Simulation summary

At the r2SCAN+rVV10 on rev-vdW-DF2 geometries level, an ordered monolayer of the phosphonic acid C12H27O3P (R-PO(OH)2 → RPO3H* + ½ H2, R = dodecyl) on bare Cu(100) surface (4.51 molecules per nm², 2 per cell) (remark: this kind of calculation missed its lab check; such changes were mostly too negative) shows a change in work function on coating of -0.85 eV.